Simulation summary

rhombohedral Y2Fe2Co15 (space group R-3m, rhombohedral)
functional: r²SCAN
ρ: 8.08 g/cc
formation energy with respect to competing phases: 18 meV per atom
E_coh: 4.75 eV/atom
DOS at EF: 0.66 per eV per atom